DFT results

Ag<sub>6</sub>AuZn<sub>2</sub>(001) slab (C2/m), thickness t = 9.5 Å
functional: vdW-DF2
work function: 4.78 eV

Al<sub>2</sub>Ge<sub>4</sub>Sr<sub>3</sub>(110) slab (C2/m), thickness t = 11.8 Å
functional: HSE
remark: doubtful: the differences between the cells may be largely numerical noise or rounding
work function: 3.06 eV

LaRh<sub>2</sub>Si<sub>2</sub>(100) slab (I4/mmm), thickness t = 8.2 Å
functional: WC
work function: 4.16 eV

Sc2Hf2N3 (C2/m), (001) surface, 10.8 Å film
functional: r²SCAN
work function: 3.04 eV

SrPdAgSi2 (I-4m2), (100) surface, 6.5 Å film
functional: r²SCAN
work function: 3.85 eV

ordered RhZn<sub>2</sub>Ge<sub>0.5</sub>Si<sub>0.5</sub>(11-20) slab (P-6m2), thickness t = 4.1 Å
functional: r2SCAN+SOC
work function: 4.66 eV

VHfTaC3 (I4mm), (110) surface, 4.4 Å film
functional: r²SCAN
work function: 3.28 eV

AgAuZr<sub>2</sub>(100) slab (I4/mmm), thickness t = 6.3 Å
functional: mTASK
work function: 3.13 eV

GeLaSeY(11-20) slab (R3m), thickness t = 6.3 Å
functional: DFT-LDA
work function: 3.43 eV

NbCr2Se6, neutral Se vacancy (next to 1 Cr and 2 Nb) in a sheet, 27-atom cell
functional: GGA-PBEsol
work function: 5.20 eV

MnSeF (P3m1), sheet, 2 layers
functional: LDA+U
remark: doubtful
work function: 5.96 eV

Au<sub>4</sub>BaPd<sub>2</sub>(100) slab (I4/mmm), thickness t = 10.5 Å
functional: GGA-PBEsol
work function: 4.56 eV